Q: What does v2-sregTM give for the (110) surface of Zr2Ag3 in I4/mmm (9.5 Å film)?
A: The DOS within ~0.2 eV of EF is 0.785 states/eV per atom.

Task: estimate the rVV10 result for OsOCl₂ in Immm, #71.
Answer: DOS within ~0.2 eV of EF 0.235 states/eV per atom and mean magnitude of the group velocity on the Fermi surface 7.679 10⁵ m/s

Q: What does r2SCAN+SOC give for CuPtZr₄ in P4/mmm, #123?
A: The DOS within ~0.2 eV of EF is 0.608 states/eV per atom.

Task: estimate the HSE result for Sc4GeS3 in I4/mmm.
Answer: DOS within ~0.2 eV of EF 0.301 states/eV per atom

Task: estimate the DFT-LDA result for the (110) Al₃AgCo₂ surface in P4/mmm, #123 (6.0 Å thick film).
Answer: DOS within ~0.2 eV of EF 0.777 states/eV per atom

Q: What does HISS give for the (10-10) surface of NbCoP in P-62m (20.8 Å film)?
A: The DOS within ~0.2 eV of EF is 0.489 states/eV per atom.

Q: What does DFT-LDA give for the (112̄0) nickel monoaluminide surface in P3m1, #156 (6.8 Å thick film)?
A: The DOS within ~0.2 eV of EF is 0.673 states/eV per atom.

Task: estimate the GGA-PBEsol result for Ta3W2Mo2 in P-1.
Answer: DOS within ~0.2 eV of EF 0.568 states/eV per atom

Q: What does r²SCAN give for the (110) surface of SrCaAg2 in P4/mmm (5.3 Å film)?
A: The DOS within ~0.2 eV of EF is 0.810 states/eV per atom.

Q: What does HSE12s give for a thin (010)-oriented layer of AgW₅ (~14 Å thick ({100} of the parent cubic lattice), outermost W replaced by Ta)?
A: The DOS within ~0.2 eV of EF is 0.820 states/eV per atom.

Q: What does optB88-vdW give for the (100) Pd₂Y₃ surface in P4/mbm, #127 (11.5 Å thick film)?
A: The DOS within ~0.2 eV of EF is 1.000 states/eV per atom.

Task: estimate the GGA-PBEsol result for the (110) AlCo₂Si surface in Fm3̄m, #225 (7.9 Å thick film).
Answer: DOS within ~0.2 eV of EF 0.531 states/eV per atom and highest spin magnetic moment among all atomic sites 0.000 μ_B

Q: What does GGA-PBEsol give for the (111) InTi₃ surface in Pm3̄m, #221 (11.9 Å thick film)?
A: The DOS within ~0.2 eV of EF is 1.576 states/eV per atom.

Q: What does r²SCAN give for the (110) surface of Ag8Zn2Ga in C2/m (7.8 Å film)?
A: The DOS within ~0.2 eV of EF is 0.276 states/eV per atom.

Q: What does GGA-PBEsol give for the (100) FeInCu₂Se₄ surface in I4̄2m, #121 (14.1 Å thick film)?
A: The DOS within ~0.2 eV of EF is 0.541 states/eV per atom, the spin polarization near the Fermi level is -10.03 % and the highest spin magnetic moment among all atomic sites is 3.121 μ_B.

Task: estimate the PBEsol+SOC result for the (110) AlCo₃ surface in Fm3̄m, #225 (4.0 Å thick film).
Answer: DOS within ~0.2 eV of EF 1.227 states/eV per atom, highest spin magnetic moment among all atomic sites 1.725 μ_B and maximum magnitude of the site-projected orbital moment 0.105 μ_B

Q: What does optB88-vdW give for the (101) ZnIr₃V₂ surface in P4/mmm, #123 (10.7 Å thick film)?
A: The DOS within ~0.2 eV of EF is 0.843 states/eV per atom.

Task: estimate the r2SCAN+rVV10 result for TiNb3C2As2 in P3m1.
Answer: DOS within ~0.2 eV of EF 0.267 states/eV per atom

Q: What does HISS+SOC give for a thin (010)-oriented layer of In₃Rh₂Ir (~13 Å thick ({110} of the parent cubic lattice), outermost In replaced by Zn)?
A: The DOS within ~0.2 eV of EF is 0.303 states/eV per atom.

Q: What does rev-vdW-DF2 give for a thin (001)-oriented layer of In₂PdLa (approximately 11 Å thick)?
A: The DOS within ~0.2 eV of EF is 0.625 states/eV per atom.

Task: estimate the HSE result for the (110) surface of ZrAgAl in I4mm (10.7 Å film).
Answer: DOS within ~0.2 eV of EF 0.479 states/eV per atom

Q: What does TM give for the (010) In₂Mg₅Sr surface in Immm, #71 (8.7 Å thick film) (remark: doubtful)?
A: The DOS within ~0.2 eV of EF is 0.523 states/eV per atom.

Q: What does r2SCAN+rVV10 give for the (0001) surface of BaPb3 in R-3m (22.9 Å film)?
A: The DOS within ~0.2 eV of EF is 0.447 states/eV per atom.

Task: estimate the DFT-LDA result for the (110) PtRh₄ surface in I4/m, #87 (8.5 Å thick film).
Answer: DOS within ~0.2 eV of EF 1.691 states/eV per atom

Task: estimate the r²SCAN result for the (100) BiSnCu₂Au₂ surface in I4mm, #107 (8.4 Å thick film) (remark: doubtful).
Answer: DOS within ~0.2 eV of EF 0.373 states/eV per atom

Task: estimate the GGA-PBEsol result for the (0001) surface of PtNi2Cu3 in R-3m (6.3 Å film).
Answer: DOS within ~0.2 eV of EF 0.984 states/eV per atom and highest spin magnetic moment among all atomic sites 0.611 μ_B

Q: What does GGA-PBEsol give for Ta5Mo4Pt in P4/mmm?
A: The DOS within ~0.2 eV of EF is 0.753 states/eV per atom, the Voigt–Reuss–Hill shear modulus is 86.77 GPa, the Hill-averaged Young's modulus is 233.1 GPa, the C11 is 387.0 GPa, the C12 is 188.4 GPa and the C13 is 165.8 GPa.

Q: What does DFT-LDA give for a two-dimensional crystal of TaHfSe in P4/nmm, #129 (1-layer) (remark: doubtful)?
A: The DOS within ~0.2 eV of EF is 0.663 states/eV per atom.

Task: estimate the r²SCAN result for the (100) surface of BaAgSi in Immm (4.5 Å film) (remark: doubtful).
Answer: DOS within ~0.2 eV of EF 0.546 states/eV per atom

Task: estimate the HSE result for the (001) Zr₂BN surface in Cmcm, #63 (6.4 Å thick film).
Answer: DOS within ~0.2 eV of EF 0.386 states/eV per atom

Task: estimate the r2SCAN+SOC result for the (010) surface of RuPtO4 in P21/c (9.0 Å film).
Answer: DOS within ~0.2 eV of EF 0.622 states/eV per atom

Task: estimate the r²SCAN result for the (110) Ni₅PdFe₄ surface in Pmmm, #47 (8.2 Å thick film).
Answer: DOS within ~0.2 eV of EF 0.753 states/eV per atom, spin polarization near the Fermi level -68.01 % and highest spin magnetic moment among all atomic sites 3.145 μ_B